Simulation summary

AlMgPt2 (1 1 0) surface [P4/mmm], 8.2 Å thick film
functional: optB88-vdW
density of states within about 0.2 eV of the Fermi energy: 0.396 states/eV per atom

EuAgP [P63/mmc]
functional: HSE06
density of states within about 0.4 eV of the Fermi energy: 0.042 states/eV per atom
spin polarisation near the Fermi level: 91.28 %
maximum atom-resolved spin moment: 6.957 μB

Re2Te12Zr13 [I4], middle dopant pair
functional: r2SCAN+D3(BJ)-ATM+SOC
density of states within about 0.4 eV of the Fermi energy: 0.524 states/eV per atom

Hf3RuZn2 [P4/mmm], (110) surface, 4.6 Å film
functional: N12
WF: 3.79 eV

B2Ta3 [P4/mbm]
functional: r2SCAN+D3(BJ)
density of states within about 0.4 eV of the Fermi energy: 0.259 states/eV per atom

HfNb2C2 [C2/m], Zr substituting for Hf, 1 in 7
functional: r²SCAN
substitution energy E_sub: 0.00 eV

Ba2N6BrCl [Pm]
functional: PBEsol
conduction-band effective mass: 1.00 m_0

As2HfMn [P-3m1], V_Mn[0], 32-atom cell, chemical potentials of the pure elements
functional: r2SCAN+rVV10
remark: doubtful: it includes the strain energy of another functional's geometry
formation energy E_f: 1.44 eV